Calculated properties

TiNbS4 [C2/m] | PBEsol | theoretical density 3.564 g cm⁻³ | average distance from each atom to its closest neighbor 2.348 Å | a 14.38 Å | cell length b 4.837 Å | c-axis length 7.576 Å | angle between the a and c axes of the conventional cell 107.9 deg
Tc3Si2Te6 [P-31c] | r2SCAN | theoretical density 7.081 g cm⁻³ | average distance from each atom to its closest neighbor 2.552 Å | a 7.054 Å | c-axis length 12.14 Å
IrTi₇ [I4/mmm] | r2SCAN | theoretical density 6.691 g cm⁻³ | average distance from each atom to its closest neighbor 2.723 Å | a 4.504 Å | c-axis length 12.90 Å | minimum pair distance r_min around Ir sites 2.699 Å
HfAgSiAs [P4/nmm] | PBEsol | theoretical density 9.396 g cm⁻³ | average distance from each atom to its closest neighbor 2.688 Å | a 3.712 Å | c-axis length 9.987 Å | mean distance between the silver site and the 8 closest atoms 2.706 Å
YScAu₂Sn₂ [P3m1] | r2SCAN | theoretical density 9.406 g cm⁻³ | average distance from each atom to its closest neighbor 2.825 Å | a 4.608 Å | c-axis length 7.346 Å | mean distance between the Sn site and its first-shell neighbors 3.009 Å
Pb₃SiSe [Imma] | r2SCAN | theoretical density 7.879 g cm⁻³ | average distance from each atom to its closest neighbor 2.908 Å | a 7.435 Å | cell length b 9.310 Å | c-axis length 8.874 Å | mean distance between the Pb site and its first-shell neighbors 2.989 Å
ordered Pb₃Zn₂SeTe₀.₅S₃.₅ [Pm] | r2SCAN | theoretical density 6.462 g cm⁻³ | average distance from each atom to its closest neighbor 2.568 Å | a 6.989 Å | cell length b 4.052 Å | c-axis length 18.42 Å | angle between the a and c axes of the conventional cell 97.08 deg
ordered Hf₁.₅Ti₀.₅CO [P3̄m1] | r2SCAN | theoretical density 11.28 g cm⁻³ | average distance from each atom to its closest neighbor 2.231 Å | a 3.160 Å | c-axis length 21.76 Å | mean distance between the oxygen site and the 6 closest atoms 2.371 Å